formula, space group, case, functional, result
Rb2Mg3GeP4, C222, -, DD-RSH-CAM, calculated largest energy gap near the Fermi level 1.990 eV; calculated energy of the lowest unoccupied state relative to the highest occupied state 1.990 eV
cubic AlCoMn2, #216, "copper substituting for cobalt (Cu_Co), 25% Cu", HSE06 hybrid DFT, calculated energy of the lowest unoccupied state relative to the highest occupied state 0.000 eV; M_tot per cell 34 μ_B; max. atomic spin moment m_s 3.945 μ_B
rhombohedral Y5La3S8, #166, "selenium substituting for sulfur (Se_S) (next to 2 La and 4 Y), 1 in 16", r2SCAN meta-GGA, DOS within ~0.4 eV of E_F 0.478 states/eV per atom
rhombohedral scandium monochloride (ScCl), #166, "2D sheet, 1 layer", rev-vdW-DF2, DOS within ~0.2 eV of E_F 1.830 states/eV per atom